We ran r2SCAN+rVV10 on BaGd₂Se₄ [No. 62] and found that its effective valence band density of states (300 K) is 2.4e+19 cm^-3, its separation of the two highest valence bands in the VBM spin channel is 0.04 eV and its absolute energy difference between the majority- and minority-spin VBMs is 0.03 eV.